Formula	Space group	System	Functional	Remark	Result
ZnGaInO$_{4}$	P2/m, #10	Zn on the Ga site (ZnGa), Ga and Zn ordered in rows, charge +1, spin 1, about Cs symmetry, nucleus: In with 6 O at 2.14 to 2.24 Å, 3.28 Å from the atom with the most spin, mean of 2 alike	HSE06 hybrid DFT	-	quadrupole coupling eQVzz/h of ¹¹⁵In 153 MHz; field-gradient asymmetry η 0.70; net spin on the atom (in its Voronoi cell) -0.002 electrons; net s spin on the atom (in its PAW sphere) -0.001 electrons; net p spin on the atom (in its PAW sphere) -0.001 electrons
amorphous SiO$_{2}$ with 4.1 OH/nm²	-	HfCl4 adsorbed on a full inhibitor layer of HCOOH (bound by HCOOH + OH* → CHO2* + H2O; 4.1 per nm²), less one molecule per cell,, supercell area 1.45 nm², p$_{gas}$ = 10 Pa	transition-state theory on rev-vdW-DF2//r2SCAN+rVV10	not checked against measurements; one patch of a glass that a learned potential made; the slab has a lower form; with estimated vibrations	log10 of the equilibrium fractional coverage by the intact molecule, ignoring reactions (250 °C) -5.1